Simulation summary

BEEF-vdW on rescaled rev-vdW-DF2 geometries run on interstitial H in the subsurface of Si-terminated tetragonal WSi2(112), weakest-bound of 8 H_ads per cell (9.7 nm⁻²) taken to its lowest-energy site with depth between 2.15 and 4.3 Å, the rest remaining H_ads (remark: the same calculation in rev-vdW-DF2 missed its lab check on pure metals) finished: energy referenced to hydrogen adsorbed on the surface = 1.50 eV
DFT-r2SCAN run on low-density a-InGaZnO4 (ρ = 4.75 g/cm³), In atom (neighbours O at 2.04, 2.06, 2.13, 2.18 and 2.31 Å; nearest metal Ga at 2.92 Å; 4.5 Å from the defect) at an O vacancy (charge +1; the missing O was bonded to 1 In and 3 Zn; nearest metals In at 2.1 Å, Zn at 2.1 Å, Zn at 2.4 Å, Zn at 3.0 Å and Zn at 3.1 Å) (remark: not checked against measurements; a learned potential made the glass; it may ionize in a larger cell; this method's Ga and In couplings were 30 to 70% too small in two measured radicals; the isotropic part lacks core polarization; this form is never the stable one in HSE06) finished: isotropic hyperfine constant A_iso of ¹¹⁵In = 262 MHz, principal value of A(¹¹⁵In) with the smallest magnitude = 258 MHz, middle eigenvalue of the In-115 hyperfine matrix (ordered by magnitude) = 258 MHz, principal hyperfine parameter Aii of ¹¹⁵In (largest in magnitude) = 269 MHz